Within r2SCAN+U, CaMn2PuO6 (Cm) is found to have a modulus of the Mn atomic spin moment with SO coupling of 3.32 μ_B, a modulus of the Pu atomic spin moment with SO coupling of 3.84 μ_B and a total spin moment M_spin with spin–orbit coupling (SOC) of 11.84 μB per formula unit.
Within r2SCAN+rVV10, C6H18Cl4P2Si (P2_1/c) is found to have a number of 3p electrons per chlorine atom in filled states of 5.5 and a centre of gravity of the occupied Cl 3p states with respect to the top of the valence band of -1.35 eV.
Within r2SCAN+rVV10, Cs2Ag2UTe4 (C2/m) is found to have a nearest-neighbour Ag–Te distance of 2.82 Å, a nearest-neighbour U–Te distance of 3.08 Å and a nearest-neighbour Cs–Te distance of 3.67 Å.
Within r2SCAN, Ca2RhPt3As4 (P-4m2) is found to have a partial DOS of Ca 3d states at EF per eV and Ca atom of 0.31, a partial DOS of Rh 4d states at EF per eV and Rh atom of 1.46, a partial DOS of Pt 5d states at EF per eV and Pt atom of 0.45, a partial DOS of As 4s states at EF per eV and As atom of 0.071 and a partial DOS of As 4p states at EF per eV and As atom of 0.48.
Ba2Pt4AgAs3 (P-4m2) was studied in r2SCAN, where its unscreened plasma energy of the conduction electrons equals 3.98 eV, its minimum unscreened plasma energy over polarizations equals 3.26 eV, its lowest plasmon excitation energy equals 12.48 eV, its absorptance averaged over the solar spectrum in the opaque limit equals 50 %, its T_lum (film thickness 10 nm) equals 31 % and its width of the photon-energy range with hyperbolic dispersion equals 0.00 eV.
Within r2SCAN+rVV10, Cs2ZnI2Br2 (Ama2) is found to have a calculated minimum vertical gap between the valence and conduction bands of 4.24 eV and a calculated band gap in the presence of spin-orbit coupling of 3.99 eV.
Within r2SCAN+rVV10, C2H8Ag2ClN5O3S2 (P-1) is found to have a stiffness matrix element C45 of -2.5 GPa, a stiffness matrix element C46 of -0.1 GPa and a stiffness matrix element C56 of -3.6 GPa.
Within r2SCAN+U+rVV10, RbMnICl2 (P2_1/m) is found to have a conduction-band density-of-states effective mass of 7.2 m_e, an effective density of states in the conduction band at room temperature of 4.8e+20 per cm³, a splitting between the lowest CB and the next like-spin CB of 0.00 eV, a mh of 7.3 m_e, a hole density-of-states effective mass of 5.8 m_e and an effective density of states for holes at room temperature of 3.5e+20 per cm³.
Within r2SCAN+rVV10, GaGeTe3 (Cmc2_1) is found to have a modulus of the germanium nuclear quadrupole coupling e²Qq/h of 3.98 MHz and a highest zero-field quadrupole resonance frequency of the Ge nuclei of 0.610 MHz.
Li2PdF5 (Cmcm) was studied in r2SCAN shifted to the HSE06 gap, where its real part of the refractive index for E ∥ a at 589 nm equals 2.48, its nb(589 nm) equals 1.62 and its n (E ∥ c, λ = 589 nm) equals 1.66.
Within r2SCAN, HfMn6Al6 (Imm2) is found to have a Hf-site Vzz of 6.76 ×10²¹ V/m², a Hf quadrupolar asymmetry parameter ηQ of 0.08, a modulus of the hafnium nuclear quadrupole coupling e²Qq/h of 551 MHz and a highest zero-field quadrupole resonance frequency of the Hf nuclei of 118 MHz.
Within r2SCAN, Ti2BC (Cmcm) is found to have a B-site Vzz of -0.36 ×10²¹ V/m², a B quadrupolar asymmetry parameter ηQ of 0.71, a modulus of the boron nuclear quadrupole coupling e²Qq/h of 0.355 MHz, a highest zero-field quadrupole resonance frequency of the B nuclei of 0.192 MHz, a C-site Vzz of -1.13 ×10²¹ V/m² and a C quadrupolar asymmetry parameter ηQ of 0.19.
PdAu6Zn2 (C2/m) was studied in r2SCAN, where its formation enthalpy equals -0.18 eV atom⁻¹.
AgPuCl6 (R-3) was studied in r2SCAN+rVV10, where its effective density of states for holes at room temperature equals 2e+20 per cm³, its spacing between the uppermost valence band and the next one of like spin equals 0.06 eV and its separation of the valence-band edges of the two spin channels equals 0.12 eV.
C22H32CdN12O10 (P-1) was studied in r2SCAN+rVV10, where its formation enthalpy equals -0.36 eV atom⁻¹.
VNiPd (Imm2) was studied in r2SCAN, where its resistivity × MFP, worst axis equals 23.6 ×10⁻¹⁶ Ω m².
Sc3Ru3SiSb2 (P-62m) was studied in r2SCAN, where its R at λ = 450 nm equals 48 %, its R at λ = 550 nm equals 48 %, its R at λ = 633 nm equals 49 % and its R at λ = 650 nm equals 50 %.
LiPtIO6 (P-31c) was studied in r2SCAN, where its average QTAIM atomic volume of Li equals 3.5 Å3, its average QTAIM atomic volume of Pt equals 12.6 Å3, its average QTAIM atomic volume of I equals 8.9 Å3 and its average QTAIM atomic volume of O equals 13.4 Å3.
AuInCl4 (I-4) was studied in r2SCAN+rVV10, where its energy above the ground-state hull equals 203 meV atom⁻¹, its atomization energy per atom equals 2.83 eV atom⁻¹, its theoretical density equals 4.62 g cm⁻³ and its spin-orbit-corrected formation energy per atom equals -0.861 eV atom⁻¹.
C24H22CuN4O4 (P-1) was studied in r2SCAN+rVV10, where its conduction-band density-of-states effective mass equals 15 m_e, its effective density of states in the conduction band at room temperature equals 1.5e+21 per cm³, its splitting between the lowest CB and the next like-spin CB equals 1.22 eV, its exchange splitting between the conduction band minima of the two spin channels equals 1.19 eV, its mh equals 4.0 m_e and its hole density-of-states effective mass equals 2.9 m_e.
TaV4W3 (Pmmm) was studied in r2SCAN, where its number of 5d electrons per tantalum atom in filled states equals 4.1, its DOS-weighted average of E − EF over occupied Ta 5d states equals -1.94 eV, its number of 3d electrons per vanadium atom in filled states equals 3.9, its DOS-weighted average of E − EF over occupied V 3d states equals -1.53 eV, its number of 5d electrons per tungsten atom in filled states equals 5.1 and its DOS-weighted average of E − EF over occupied W 5d states equals -2.15 eV.
Cs2RbCoCl6 (Fm-3m) was studied in r2SCAN+U+rVV10, where its number of 5p electrons per cesium atom in filled states equals 6.0, its centre of gravity of the occupied Cs 5p states with respect to the top of the valence band equals -6.17 eV, its number of 4p electrons per rubidium atom in filled states equals 6.0, its centre of gravity of the occupied Rb 4p states with respect to the top of the valence band equals -8.86 eV, its number of 3d electrons per cobalt atom in filled states equals 7.4 and its centre of gravity of the occupied Co 3d states with respect to the top of the valence band equals -1.93 eV.
BaAg2SnSe4 (Ama2) was studied in HSE06, where its calculated minimum vertical gap between the valence and conduction bands equals 1.78 eV, its calculated band gap in the presence of spin-orbit coupling equals 1.57 eV and its calculated smallest direct gap including spin–orbit coupling (SOC) equals 1.70 eV. When BaAg2SnSe4 (orthorhombic, I222) is measured, the band gap is 1.42 eV.
antifluorite Na2Se was studied in HSE06, where its calculated minimum vertical gap between the valence and conduction bands equals 3.05 eV, its calculated band gap in the presence of spin-orbit coupling equals 2.92 eV and its calculated smallest direct gap including spin–orbit coupling (SOC) equals 2.92 eV.
Sc4AlC2Bi (P-6m2) was studied in r2SCAN, where its DOS(EF) (with SOC) equals 0.34 per eV per atom.
Within r2SCAN, TaMoNi6 (Pmm2) is found to have an unscreened plasma energy of the conduction electrons of 3.23 eV, a minimum unscreened plasma energy over polarizations of 2.21 eV, a lowest plasmon excitation energy of 10.12 eV, an absorptance averaged over the solar spectrum in the opaque limit of 39 %, a T_lum (film thickness 10 nm) of 12 % and a width of the photon-energy range with hyperbolic dispersion of 0.00 eV.
Within r2SCAN, Y3Mg3RhIrCu (P-6) is found to have an average QTAIM atomic volume of Y of 16.6 Å3, an average QTAIM atomic volume of Mg of 7.8 Å3, an average QTAIM atomic volume of Rh of 36.7 Å3, an average QTAIM atomic volume of Ir of 38.5 Å3 and an average QTAIM atomic volume of Cu of 37.7 Å3.
Within r2SCAN, CuNiSbSe3 (P2_12_12_1) is found to have a V/N of 21.5 Å³/atom.
K2UBr5 (Pnma) was studied in r2SCAN+U, where its stiffness matrix element C44 equals 13.4 GPa, its stiffness matrix element C55 equals 7.9 GPa and its stiffness matrix element C66 equals 10.8 GPa.
Within r2SCAN, Lu2HgS4 (Fd-3m) is found to have an energy spacing of the two uppermost valence bands of 0.00 eV.
Within r2SCAN, La2OsO5 (I4/m) is found to have an average QTAIM atomic volume of La of 18.4 Å3, an average QTAIM atomic volume of Os of 13.7 Å3 and an average QTAIM atomic volume of O of 14.1 Å3.
Within GW (G₀W₀@r2SCAN), CrMoF6 (R-3) is found to have a calculated minimum vertical gap between the valence and conduction bands of 5.33 eV, a calculated band gap in the presence of spin-orbit coupling of 4.42 eV, a magnitude of the valence-band-edge exchange splitting of 1.09 eV, a CBM splitting between the two spin channels of 0.80 eV, a Z factor at the valence band edge of 0.76 and a quasi-particle pole strength at the conduction band bottom of 0.72.